DFT results

hybrid DFT (HSE06) predicts that RbKAg2Te2 (P-3m1, no. 164) has a computed band gap of 1.29 eV.
DFT (PBEsol) gives Br at the Se position (BrSe) (site 1 of 2) in MgAg2SiSSe3 (Cm, no. 8) (1 in 12) a net spin moment of the cell of 0.926 μB and a largest spin moment on one atom of 0.213 μB.
DFT (r2SCAN) gives NaAlSe2 (C2/m, no. 12) a computed smallest direct gap of 3.271 eV.
DFT (r2SCAN) gives the (010) InAl2P3 surface (Cc, no. 9) (17.8 Å film) an electron affinity of 4.13 eV.
DFT (r2SCAN) gives a neutral Sr vacancy (VSr) in Sr3MgP (Pm-3m, no. 221) (40-atom cell, from the pure elements) a formation energy of 2.25 eV.
DFT (r2SCAN) predicts that Cu at the Pd position (CuPd) (site 2 of 4) in Fe2Pd9Bi (P4/mmm, no. 123) (1 in 18) (remark: doubtful: it includes the strain energy of another functional's geometry) has a substitution energy of 0.18 eV.
DFT (PBEsol) gives the (11-20) surface of CrN (P63/mmc) (6.6 Å film) (remark: doubtful) a mean distance to the nearest neighbour of 1.909 Å, a distance between the film's outermost nuclei of 5.344 Å and a shortest distance between two atoms of 1.856 Å.
hybrid DFT (HSE06) gives the (100) WPtCu surface (P4/nmm, no. 129) (4.1 Å film) a computed band gap of 0.00 eV.
r2SCAN+D3(BJ)-ATM predicts that the (010) Ag2AsS3 surface (Imm2, no. 44) (11.4 Å film) has a work function of 5.66 eV.
PET-OMat-S (machine-learned potential) gives Au9Cu (P2/m, no. 10) (remark: doubtful) a bulk modulus of 136 GPa.
DFT (r2SCAN) gives the (11-20) InAuSb2 surface (P3m1, no. 156) (4.3 Å film) a mean distance to the nearest neighbour of 2.672 Å, a distance between the film's outermost nuclei of 3.457 Å and a shortest distance between two atoms of 2.625 Å.
HSE03 predicts that a neutral Ta vacancy (VTa) in Ta4WRu3 (I4/mmm, no. 139) (32-atom cell) has a density of states within about 0.4 eV of the Fermi level of 0.413 states/eV per atom.
hybrid DFT (HSE06) predicts that Hf6TiN7 (R-3) (remark: doubtful) has a density of states within about 0.4 eV of the Fermi level of 0.291 states/eV per atom.
DFT (LDA) predicts that the (100) Y2RhSn surface (P21/m, no. 11) (11.6 Å film) (remark: doubtful: it includes the strain energy of another functional's geometry) has a surface energy of 1.13 J/m2.
DFT (PBEsol) gives Fe4CoPd2Cu (P4/mmm, no. 123) a volume of 12.2 Å³/atom.
PET-OMat-S (machine-learned potential) gives a (10-11)-oriented surface of yttrium(III) selenide (Y2Se3) (R-3c, no. 167) (8.8 Å film) a surface energy of 0.24 J/m2.
hybrid DFT (HSE06) predicts that Ba2SrIn (P1, no. 1) has a density of states within about 0.4 eV of the Fermi level of 0.973 states/eV per atom.
r2SCAN+SOC predicts that V substituting for Ti in TiTa4Mo5 (P4/mmm) (1 in 4) has a density of states within about 0.4 eV of the Fermi level of 0.887 states/eV per atom.
DFT (PBEsol) predicts that the (100) surface of KCeSe4 (P4/nbm) (9.4 Å film) has a surface energy of 0.55 J/m2.
hybrid DFT (HSE06) gives a neutral Co-on-Sc antisite defect (CoSc) in ScCo2NiC (P4/mmm, no. 123) (30-atom cell, from the pure elements) (remark: doubtful: it includes the strain energy of another functional's geometry) a formation energy of -4.47 eV.
DFT (PBEsol) gives B incorporated on the Zn sublattice (site 2 of 3) in 6H-ZnS (substitution level 1/18) (remark: doubtful) a net spin moment of the cell of 0.373 μB and a largest spin moment on one atom of 0.030 μB.
DFT (PBEsol) predicts that Ge at the Sn position (GeSn) (site 2 of 2) in AgSn4Sb5 (I4/mmm, no. 139) (1 in 20) (remark: doubtful: the cells may differ in a second way, such as a distortion that only some of them made, so their differences needn't come from the stated change) has a density of states within about 0.4 eV of the Fermi level of 0.497 states/eV per atom.
DFT (LDA) predicts that Br at the F position (BrF) (site 1 of 6) in MgScAg2F7 (Imm2, no. 44) (1 in 28) (remark: doubtful: it includes the strain energy of another functional's geometry) has a substitution energy of 2.40 eV.
PET-OMat-S (machine-learned potential) gives the (100) In3Al2Sb5 surface (Imm2, no. 44) (4.5 Å film) a surface energy of 0.35 J/m2.